{"compound": "InGaZnO4 (amorphous, low density, 4.75 g/cm³)", "system": "O atom (bonded to 2 In and 2 Zn; 3.22 Å from the defect) at interstitial H (charge -1; as a hydroxyl; nearest metals Zn at 2.5 Å, In at 2.6 Å, Zn at 2.6 Å, In at 3.0 Å and Zn at 3.0 Å)", "method": "LAK on r2SCAN geometries", "remark": "such values missed their lab check; a learned potential made the glass; it may ionize in a larger cell; metals trap two of the electrons, and in HSE06 such forms are almost never as stable as charge +1", "quadrupole coupling C_Q of ¹⁷O [MHz]": 1.93}
{"compound": "SiH4_ads on molybdenum (110)", "method": "detailed balance with unit sticking on optB88-vdW//rev-vdW-DF2", "remark": "the same calculation in rev-vdW-DF2 missed its lab check on binding energies; some starts fell apart, so it may be short-lived", "log10 of the desorption rate constant in s⁻¹ (200 °C)": -8.3, "log10 of the desorption rate constant in s⁻¹ (300 °C)": -4.1, "log10 of the desorption rate constant in s⁻¹ (400 °C)": -1.2}
{"compound": "the gas-phase dissociation CHBr3⁺ (rearranged) → CHBr2 + Br⁺", "method": "ωB97M-V//ωB97X-D3(BJ)", "remark": "not checked against measurements", "dissociation energy at 0 K [eV]": 4.10}
{"compound": "reaction cyclo[C(CH2CH3)CH2CHCHCHCH]* → PhEt* + H* on Ru(10-15)", "system": "PhEt: ethylbenzene", "method": "RPBE//rev-vdW-DF2", "remark": "not checked against measurements", "reaction energy (each species adsorbed separately) [eV]": -0.41}
{"compound": "β-Si3N4(0001) with 6.0 OH and 6.0 NH per nm², carrying the product of O-H* + MoCl5 → O-MoCl4* + HCl", "system": "reaction MoCl4* + H2 → MoHCl3* + HCl, 1.50 nm² cell, gas at 10 Pa", "method": "transition-state theory on HSE06-D3(BJ)//r2SCAN+rVV10", "remark": "not checked against measurements; the precursor's own reaction is doubtful; the slab has a lower form", "log10 of the net rate per site in s⁻¹, ignoring competing reactions (150 °C)": -9.1, "log10 of the net rate per site in s⁻¹, ignoring competing reactions (250 °C)": -7.0, "log10 of the net rate per site in s⁻¹, ignoring competing reactions (350 °C)": -5.6, "log10 of the net rate per site in s⁻¹, ignoring competing reactions (450 °C)": -4.5}
{"compound": "amorphous In-Ga-Zn oxide (In:Ga:Zn = 3:1:2)", "system": "O atom (neighbours Ga at 1.88 Å (which has 3 O), Zn at 1.96 Å (4 O), In at 2.24 Å (5 O), Zn at 2.31 Å (4 O); 2.24 Å from the defect) at an O vacancy (charge 0; the missing O was bonded to 2 In, 1 Ga and 1 Zn; nearest metals Ga at 1.5 Å, In at 1.9 Å, Zn at 2.0 Å, In at 2.6 Å and Ga at 3.0 Å)", "method": "r2SCAN ΔSCF", "remark": "not checked against measurements; a learned potential made the glass", "core-level O 1s binding-energy shift (relative to its element's mean in the defect-free film) [eV]": 0.03}
{"compound": "Al adatom on Al/Au-terminated fluorite AuAl2(110)", "system": "ideal bulk termination", "method": "RPBE + transition-state theory with r2SCAN vibrations", "remark": "the same calculation in r2SCAN missed its lab check on pure metals' adatoms; this ideal face wouldn't be stable in equilibrium", "log10 of the defect's own diffusion coefficient in cm²/s at 300 °C (along [-110])": -5.1}
{"compound": "H-covered Si(111) at 3.9 H atoms/nm², starting from the clean (2×2) reconstruction with adatoms and rest atoms", "system": "removal of one surface atom as SiH4(g), 1.53 nm^2 surface supercell", "method": "r2SCAN+rVV10", "remark": "not checked against measurements; an upper bound", "removal energy (at the easiest site found, with any ligands taken from the surface) [eV]": 4.45}
{"compound": "hydroxylated α-quartz SiO2(0001) (9.7 geminal silanols/nm²)", "system": "etch step (*O)Si(OH)3 + H3PO4(g) → *OH + Si(OH)3(OPO(OH)2)(g) (H3PO4 breaking the last Si-O back bond; once the site has reacted with 1 H2O), supercell cross-section 1.44 nm²", "method": "r2SCAN+rVV10", "highest occupied level of the slab (after the step, with any gaseous product gone, relative to vacuum) [eV]": -8.13, "lowest unoccupied level of the slab (after the step, with any gaseous product gone, relative to vacuum) [eV]": -1.90, "change in the cell's outward dipole (after the step, with any gaseous product gone, from the surface before the step) [e Å]": -0.20}
{"compound": "the reaction Si(CH3)(N(C(CH3)(NCH(CH3)2))(CH(CH3)2))* → SiN(C(CH3)(NCH(CH3)2))(CH(CH3)2)* + CH3* on Cu(111)", "method": "optB88-vdW//rev-vdW-DF2", "remark": "the same calculation in rev-vdW-DF2 missed its lab check", "activation barrier from the adsorbed reactant [eV]": 1.27}
{"compound": "monoclinic ZrO2", "space_group": "P21/c", "system": "Cr on Zr's site, in its lowest form at each charge", "method": "HSE06", "remark": "the supercell may bias an open shell's anisotropy; not checked against measurements", "lowest principal value of the elastic dipole (positive if it expands the crystal) (charge -2, Fermi level at the valence band top) [eV]": -2.1, "middle principal value of the elastic dipole (positive if it expands the crystal) (charge -2, Fermi level at the valence band top) [eV]": 4.9, "highest principal value of the elastic dipole (positive if it expands the crystal) (charge -2, Fermi level at the valence band top) [eV]": 10.1}
{"compound": "the reaction Ti(C2H5)I3* + H* → TiI3* + C2H6* on Al-terminated Al3Ti(110)", "method": "harmonic transition-state theory on r2SCAN+rVV10//rev-vdW-DF2", "remark": "the same calculation in rev-vdW-DF2 missed its lab check on barriers", "log10 of the backward rate constant in s⁻¹ (300 °C, per site at unit coverages)": -1.3}